Calculated properties

We ran DFT-HSE06 on the (1 1 0) face of tetragonal BiSc3Te2 [I4/mmm] (11.7 Å thick film) and found that its work function is 3.4 eV. We ran MS-PBEl on a slab cut parallel to the (110) plane of BiAuPd2 (~9 Å thick, outermost Au replaced by Pt) and found that its work function is 4.6 eV. When the (001) surface of RhO2 [Pa-3] (14.4 Å film) is calculated with DFT-HSE06, the work function is 6.0 eV. When a (100) film of Fe2Pt2Ni5 (about 12 Å thick (on the ordered crystal's own axes)) is calculated with BEEF-vdW, the work function is 5.1 eV. We ran DFT-PBEsol on the (0 1 0) face of orthorhombic YbF3 [Pnma] (16.9 Å thick film) and found that its work function is 8.3 eV. When the (11-20) surface of Zr4GaPN2 [P-6m2] (5.0 Å film) is calculated with DFT-PBEsol, the work function is 3.5 eV. We ran r2SCAN+rVV10 on the (10-11) face of rhombohedral Mo2WV2 [R-3m] (3.6 Å thick film) and found that its work function is 3.8 eV. We ran r2SCAN+D3(BJ)+SOC on the (11-20) face of rhombohedral Ga4Pd2RhBa [R-3m] (10.6 Å thick film) and found that its work function is 3.8 eV. When the (1 1 0) face of tetragonal Cu4MnSc5 [P4/mmm] (6.7 Å thick film) is calculated with DFT-HSE06, the work function is 3.4 eV. We ran BEEF-vdW on the (010) surface of MgAu3Zn4 [C2/m] (3.6 Å film) and found that its work function is 4.3 eV. When a slab cut parallel to the (101) plane of Ga2Ni2Sr (film thickness ~12 Å, plane indexed on the ordered lattice, Al replacing the outermost Ga atoms) is calculated with DFT-r2SCAN, the work function is 4.2 eV. We ran DFT-PBEsol on the (0001) surface of Mg4PdZn2 [R-3m] (7.2 Å film) and found that its work function is 3.5 eV. We ran DFT-PBEsol on a (010) film of WSi2C3 (about 14 Å thick (on the ordered crystal's own axes)) and found that its work function is 5.3 eV. When the (1 1 0) face of tetragonal Zn2PdTa [P4/mmm] (8.1 Å thick film) is calculated with r2SCAN+SOC, the work function is 4.5 eV. We ran DFT-r2SCAN on the (010) surface of IrPdSi2 [P21/m] (8.8 Å film) and found that its work function is 4.8 eV. When the (10-10) face of hexagonal Al3PdCa3Ge2 [P-62m] (12.0 Å thick film) is calculated with DFT-PBEsol, the work function is 3.0 eV. We ran DFT (LDA) on the (100) surface of LaCo2Ga5 [Immm] (6.0 Å film) and found that its work function is 4.3 eV. When the (001) surface of Ca4Mg [P-421c] (11.5 Å film) is calculated with WC (remark: doubtful: the k-mesh, or the interpolation on it, may be too coarse), the work function is 1.6 eV. We ran DFT-PBEsol on the (111) surface of PdZn3 [Pm-3m] (8.8 Å film) and found that its work function is 4.7 eV. When the (110) surface of inverse Heusler Fe2CoSi [F-43m] (7.8 Å film) is calculated with HISS, the work function is 4.9 eV. We ran DFT-PBEsol on the (0 0 1) face of orthorhombic Ga5MnSc6 [Immm] (6.9 Å thick film) and found that its work function is 4.1 eV. When the (0 0 1) face of monoclinic Pd2Co [C2/m] (11.9 Å thick film) is calculated with DFT-r2SCAN, the work function is 4.7 eV. When the (1 0 0) face of orthorhombic Ir5Ta [Cmmm] (7.7 Å thick film) is calculated with HSE12s, the work function is 5.2 eV. We ran DFT-HSE06 on the (1 1 0) face of tetragonal AlZn4Ti5 [P4/mmm] (7.9 Å thick film) and found that its work function is 3.8 eV. We ran DFT-r2SCAN on the (11-20) face of rhombohedral NiRhSi4 [R-3m] (7.8 Å thick film) and found that its work function is 5.0 eV. We ran MVS on the (0 1 0) face of monoclinic AuAgS2 [C2/m] (7.2 Å thick film) and found that its work function is 4.3 eV. When the (1 0 0) face of monoclinic Sn6Au2Pd [C2/m] (20.2 Å thick film) is calculated with HSE12s, the work function is 4.4 eV. We ran DFT-PBEsol on the (1 0 0) face of tetragonal Bi2RhY [P4/nmm] (11.3 Å thick film) and found that its work function is 3.9 eV. We ran LAK on the (10-10) face of D019 AlTi3 (4.9 Å thick film) and found that its work function is 3.7 eV. When the (11-20) face of trigonal ZrHfCSb [P-3m1] (5.1 Å thick film) is calculated with DFT-PBEsol, the work function is 3.9 eV. When the (0 1 0) face of monoclinic Ti2FeSi2 [C2/m] (3.7 Å thick film) is calculated with r2SCAN+rVV10, the work function is 4.6 eV. We ran BEEF-vdW on the (11-20) face of trigonal Co2Cu2In3Sb3 [P3m1] (6.2 Å thick film) and found that its work function is 4.3 eV.